Formula  Symmetry  Case  Functional  Remark  D(E) averaged from about 0.4 eV below to about 0.4 eV above EF [states/eV per atom]
HfTe2  P-3m1, #164  -  optB88-vdW  -  0.262
InBP2  P3m1, #156  Si at the In position, doped with 25% silicon  vdW-DF-cx  doubtful  0.208